Simulation summary

H-terminated Si(111) (one H per surface Si atom), etch step (*Si)GeCl3 + HF(g) + H2O(g) → *SiH + GeCl3F(g) + H2O(g) (HF breaking the last Ge-Si back bond, with H2O as the proton's relay), 1.15 nm² cell by r2SCAN+rVV10 (remark: its k-points omit Γ, so the gap may be too wide) => calculated gap of the thin slab with its surface states (before the step) 1.43 eV, calculated gap of the thin slab with its surface states (at the transition state) 1.09 eV, calculated gap of the thin slab with its surface states (after the step, with any gaseous product gone) 1.43 eV